Simulation summary

Q: What does PBE give for CSi3 (space group P3m1, No. 156) (remark: without LO-TO splitting)?
A: The highest phonon wavenumber at q = 0 (without LO–TO splitting) is 697 cm⁻¹.

Task: estimate the PBEsol result for In2O3 (space group R-3c, No. 167) (P = 15 GPa).
Answer: calculated bandgap energy 1.53 eV
In experiments on In2O3 (corundum (α), R-3c) at ambient pressure, the optical gap is 3.7 eV.